Simulation summary

| crystal | symmetry | system | method | remark | result |
|---|---|---|---|---|---|
| WMoS2Te2 | Pm, #6 | - | DFT-LDA | - | average DOS within approximately ±0.4 eV of the Fermi level 0.312 states/eV per atom |
| WTaS2Se2 | P3m1 | As substituting for Se (next to 3 Ta), 1 in 8 | PBE+D3(BJ) | - | average DOS within approximately ±0.4 eV of the Fermi level 0.388 states/eV per atom |
| YAgMg | P-62m, #189 | - | AM05 | - | average DOS within approximately ±0.4 eV of the Fermi level 0.874 states/eV per atom |
| Hf4Co7Ge6 | Im-3m, #229 | neutral Co vacancy defect (4-fold site), 34-atom supercell | DFT (PBEsol) | - | average DOS within approximately ±0.4 eV of the Fermi level 0.529 states/eV per atom |
| Ru3Ir5 | Amm2, #38 | Cu on the Ru site (site 1 of 3), 16.7% Cu doping | optB88-vdW | - | average DOS within approximately ±0.4 eV of the Fermi level 0.992 states/eV per atom |
| Ca6SiGeN2 | Fm-3m, #225 | - | DFT-LDA | - | average DOS within approximately ±0.4 eV of the Fermi level 0.694 states/eV per atom; VRH shear modulus G 44.53 GPa; modulus of elasticity (Hill average) 109.4 GPa; ω_max(Γ) of the simulation cell 433.0 cm-1; alloy formation enthalpy from the Pm-3m parent compounds Ca3GeN and Ca3SiN 0.026 meV atom⁻¹; Hill-averaged Poisson ratio 0.229 |
| Li2AuCd | Fm-3m | - | r2SCAN meta-GGA | - | average DOS within approximately ±0.4 eV of the Fermi level 0.281 states/eV per atom |
| LiCuTi4S8 | F-43m | - | DFT (PBEsol) | doubtful | average DOS within approximately ±0.4 eV of the Fermi level 0.468 states/eV per atom |